Simulation summary

Cr(110) coating on YVO4(100)
functional: r²SCAN+rVV10
interfacial separation: 1.22 angstrom

W(110) coating on corundum-structured Al2O3(0001)
functional: r²SCAN+rVV10
interfacial separation: 2.25 angstrom

Mo(110) on TiO2(101) (rutile structure)
functional: r²SCAN+rVV10
interfacial separation: 1.46 angstrom

Cr(110) on KTaO3(110) (cubic perovskite structure)
functional: r²SCAN+rVV10
interfacial separation: 1.28 angstrom